Simulation summary

When the reaction O-H* + ScCp3 → O-Sc(C5H5)2* + CpH (first ligand exchange) on α-cristobalite SiO2(101) slab with 4.9 single Si–OH groups per square nanometer of surface (1.63 nm² cell) is calculated with rev-vdW-DF2//r2SCAN+rVV10 (remark: not checked against measurements; a ligand has slipped in that state), the adsorption energy before reaction (negative if bound) is -1.10 eV. We ran ωB97M-V//r2SCAN+rVV10 on the ligand transfer F* + Hacac → acac* + HF, which hands acac to a top Ba atom (originally bonded to 7 F) on BaF2(111) slab (1.48 nm² cell) (remark: not checked against measurements) and found that its adsorption energy before reaction (negative if bound) is -0.88 eV, its reaction energy (from the separated reactants to the separated products) is 0.16 eV, its reaction energy (from the separated reactants to the adsorbed products, before desorption) is -0.55 eV and its desorption energy of the gaseous product is 0.71 eV. We ran RPBE//r2SCAN+rVV10 on the reaction BH3 → BH2* + H* (dissociative adsorption) on clean Cu(111) (0.88 nm² cell) (remark: not checked against measurements) and found that its adsorption energy before reaction (negative if bound) is -0.80 eV, its reaction energy (from the separated reactants to the product) is -0.33 eV and its reaction energy (from the separated reactants to the product, at the best site found) is -0.41 eV. When the reaction O-H* + AlCl3 → O-AlCl2* + HCl (first ligand exchange) on hydroxylated monoclinic ZrO2 (-111) with a bridging OH density of 4.5 nm⁻² (1.33 nm² cell) is calculated with r2SCAN+rVV10 (remark: not checked against measurements; includes a rearrangement of the surface), the adsorption energy before reaction (negative if bound) is -3.72 eV. We ran HSE06-D3(BJ)//r2SCAN+rVV10 with a ωB97M-V cluster correction on the reaction AlCl3(g) → AlCl2* + Cl* (dissociative adsorption) at two bonded surface atoms (bare Ge and bare Ge) on hydrogen-passivated germanium (110) surface outside the reaction site (1.36 nm² cell) (remark: not checked against measurements) and found that its adsorption energy before reaction (negative if bound) is -1.72 eV and its reaction energy (from the separated reactants to the product) is -1.50 eV. We ran rev-vdW-DF2//r2SCAN+rVV10 on the etch step H2O2(g) → H2O (near the surface, with no covalent bond to it) + O (on a further Si and a further Si), with the surface's Si-Si parted (the first reaction of H2O2 near the Si-Si dimer bond of (*Si)2(*SiH)SiH; biaxially strained by -2%) on (2×1) Si(100) with one hydrogen atom chemisorbed on each atom of the surface dimers (1.14 nm² cell) (remark: not checked against measurements) and found that its adsorption energy before reaction (negative if bound) is -0.22 eV and its reaction energy (from the separated reactants to the product) is -5.07 eV. We ran RPBE//r2SCAN+rVV10 on the etch step COF2(g) → COF (on 1 S) + F (on 1 Zn) (COF2 breaking its C-F bond) on zb-ZnS(110), bare (1.22 nm² cell) (remark: not checked against measurements) and found that its adsorption energy before reaction (negative if bound) is 0.08 eV and its reaction energy (from the separated reactants to the product) is 0.62 eV. When the reaction Ga(CH3)3(g) + H* → Ga(CH3)2* + CH4(g) (exchange with a surface group; the molecule's C atom bonds to the surface group's H atom, and the rest of the molecule stays on the surface) at a surface N atom on H-passivated InN(000-1) (H on three top atoms in four, 1.30 nm² cell) is calculated with ωB97M-V//r2SCAN+rVV10 (remark: not checked against measurements), the adsorption energy before reaction (negative if bound) is -1.94 eV, the reaction energy (from the separated reactants to the separated products) is -0.75 eV, the reaction energy (from the separated reactants to the adsorbed products, before desorption) is -0.97 eV and the desorption energy of the gaseous product is 0.22 eV. When the ligand transfer O* + SOF2 → O-SOF* + F*, which hands F to a top Zn atom (originally bonded to 3 O) on bare wurtzite ZnO(10-10) (1.34 nm² cell) is calculated with rev-vdW-DF2//r2SCAN+rVV10 (remark: not checked against measurements), the adsorption energy before reaction (negative if bound) is -0.77 eV and the reaction energy (from the separated reactants to the product) is -1.86 eV. When the reaction SiH4(g) → SiH3* + H* (dissociative adsorption) at two atoms of one trimer (bare As and bare As) on bare GaAs(111)B-(2×2) (1.66 nm² cell) is calculated with r2SCAN+rVV10 (remark: not checked against measurements), the adsorption energy before reaction (negative if bound) is -0.24 eV. We ran rev-vdW-DF2//r2SCAN+rVV10 on the ligand transfer F* + AlH(CH3)2 → H* + AlF(CH3)2, which hands H to a top Hf atom (originally bonded to 6 F) on HfF4(100) slab (1.52 nm² cell) (remark: not checked against measurements) and found that its adsorption energy before reaction (negative if bound) is -1.57 eV, its reaction energy (from the separated reactants to the separated products) is 0.47 eV, its reaction energy (from the separated reactants to the adsorbed products, before desorption) is -1.28 eV and its desorption energy of the gaseous product is 1.74 eV. When the reaction N-H* + SiCl4 → N-SiCl3* + HCl (first ligand exchange) on TiN(111), with a full layer of NH in the places of the next N (0.93 nm² cell) is calculated with RPBE//r2SCAN+rVV10 (remark: not checked against measurements), the adsorption energy before reaction (negative if bound) is 0.23 eV, the reaction energy (from the separated reactants to the separated products) is 0.34 eV, the reaction energy (from the separated reactants to the separated products, at the best site found) is 0.28 eV, the reaction energy (from the separated reactants to the adsorbed products, before desorption) is 0.34 eV and the desorption energy of the gaseous product is 0.01 eV. We ran r2SCAN+rVV10 on the etch step (*Si)2(*SiF)GeF + HF(g) → (*Si)2GeF2 + *SiHF (HF breaking the Ge-Si dimer bond) on Si0.5Ge0.5(100)(2×1) with one F per dimer atom (at a site where one Ge atom starts bonded to F at 1.74, Si at 2.40, Si at 2.41, Si at 2.46 Å, 1.22 nm² cell) (remark: not checked against measurements; one random arrangement of the alloy) and found that its adsorption energy before reaction (negative if bound) is -0.58 eV. When the etch step (*N)SiF3 + HCl(g) → *NH + SiClF3(g) (HCl breaking the last Si-N back bond; once the site has reacted with 2 HF) on amorphous Si3N4 substrate covered with NH2 at 4.3 per nm² and NH at 4.3 per nm² (at the Si that starts bonded to F at 1.58, F at 1.58, F at 1.58 and N at 1.67 Å, whose 1.67 Å bond breaks, 1.16 nm² cell) is calculated with HSE06-D3(BJ)//r2SCAN+rVV10 (remark: not checked against measurements; a proton is already shared or passed in the adsorbed state; one patch of a glass that a learned potential made; one site of one small amorphous model; the surface is metastable, as it has a lower form), the adsorption energy before reaction (negative if bound) is -1.10 eV. We ran RPBE//r2SCAN+rVV10 on the reaction O-H* + HfCl4 → O-HfCl3* + HCl (first ligand exchange) on hydroxylated m-HfO2(-111) with 2.3 terminal OH, 2.3 bridging OH and 2.3 H2O per nm² (1.31 nm² cell) (remark: not checked against measurements; includes a rearrangement of the surface; other bonds change too) and found that its adsorption energy before reaction (negative if bound) is -0.48 eV. We ran rev-vdW-DF2//r2SCAN+rVV10 on the reaction HCl(g) → Cl* + H* (dissociative adsorption) at the two atoms of one dimer (bare As and bare As) on adsorbate-free AlAs(001)-c(4×4)β (the dimer is the middle one of its block, 1.28 nm² cell) (remark: not checked against measurements) and found that its adsorption energy before reaction (negative if bound) is -0.18 eV and its reaction energy (from the separated reactants to the product) is 0.45 eV. When the ligand transfer F* + Ga(CH3)3 → CH3* + GaF(CH3)2, which hands CH3 to a top Zr atom (originally bonded to 6 F) on β-ZrF4(100) (1.54 nm² cell) is calculated with HSE06-D3(BJ)//r2SCAN+rVV10 (remark: not checked against measurements), the adsorption energy before reaction (negative if bound) is -0.83 eV, the reaction energy (from the separated reactants to the separated products) is 0.98 eV, the reaction energy (from the separated reactants to the adsorbed products, before desorption) is -0.89 eV and the desorption energy of the gaseous product is 1.88 eV. We ran RPBE//r2SCAN+rVV10 on the reaction NH3(g) → NH2* + H* (dissociative adsorption; NH2 goes to the Ge atom and H to the Sn atom) at the two atoms of one dimer (bare Ge and bare Sn) on clean Ge(001)-(2×1) (2.56 nm² cell) (remark: not checked against measurements) and found that its adsorption energy before reaction (negative if bound) is -0.66 eV and its reaction energy (from the separated reactants to the product) is 0.07 eV. We ran RPBE//r2SCAN+rVV10 on the ligand transfer F* + HCl → Cl* + HF, which hands Cl to a top Sc atom (originally bonded to 6 F) on ScF3(100) at its sixfold site (1.62 nm² cell) (remark: not checked against measurements) and found that its adsorption energy before reaction (negative if bound) is 0.20 eV, its reaction energy (from the separated reactants to the separated products) is 0.28 eV, its reaction energy (from the separated reactants to the adsorbed products, before desorption) is -0.47 eV, its desorption energy of the gaseous product is 0.74 eV and its reaction energy (from the separated reactants to the separated products, in the surface's lowest form found) is 0.32 eV. When the reaction O-Ga(NMe2)2* + H2O → O-Ga(NMe2)(OH)* + HNMe2 (co-reactant's ligand exchange; following O-H* + Ga(NMe2)3 → O-Ga(NMe2)2* + HNMe2; the grafted Ga is bonded to two O of the surface) on hydroxylated bixbyite In2O3(111), with 3.4 bridging OH per nm² (1.78 nm² cell) is calculated with HSE06-D3(BJ)//r2SCAN+rVV10 (remark: not checked against measurements), the adsorption energy before reaction (negative if bound) is -1.17 eV, the reaction energy (from the separated reactants to the separated products) is -0.07 eV, the reaction energy (from the separated reactants to the separated products, at the best site found) is -0.13 eV, the reaction energy (from the separated reactants to the adsorbed products, before desorption) is -0.94 eV and the desorption energy of the gaseous product is 0.87 eV. When the reaction SiH2Cl2(g) → SiHCl2* + H* (dissociative adsorption; SiHCl2 goes to the Ge atom and H to the Ga atom) at the two atoms of one dimer (bare Ge and bare Ga) on clean Ge(001)-(2×1) (2.56 nm² cell) is calculated with HSE06-D3(BJ)//r2SCAN+rVV10 (remark: not checked against measurements), the adsorption energy before reaction (negative if bound) is -0.77 eV and the reaction energy (from the separated reactants to the product) is -1.29 eV. We ran RPBE//r2SCAN+rVV10 on the reaction WF6 → WF5* + F* (dissociative adsorption) on bare Rh(111) (0.99 nm² cell) (remark: not checked against measurements; its electronic state is in doubt; r2SCAN+rVV10's magnetism here may be an artefact) and found that its adsorption energy before reaction (negative if bound) is 1.44 eV, its reaction energy (from the separated reactants to the product) is 1.64 eV and its reaction energy (from the separated reactants to the product, at the best site found) is 1.22 eV. We ran r2SCAN+rVV10 on the etch step CH3F(g) → CH3 (on 1 Au) + F (on 2 Au) (CH3F breaking its C-F bond) on clean Au(111) surface (1.16 nm² cell) (remark: not checked against measurements) and found that its adsorption energy before reaction (negative if bound) is -0.25 eV and its reaction energy (from the separated reactants to the product) is 0.48 eV. We ran RPBE//r2SCAN+rVV10 on the reaction NH2* + H2O → OH* + NH3 (surface group's replacement) on amorphous Si2N2O with 1.7 NH2, 3.4 OH and 3.4 NH per nm² (1.18 nm² cell) (remark: not checked against measurements; one patch of a glass that a learned potential made) and found that its adsorption energy before reaction (negative if bound) is -0.28 eV and its reaction energy (from the separated reactants to the separated products, at the best site found) is -0.48 eV.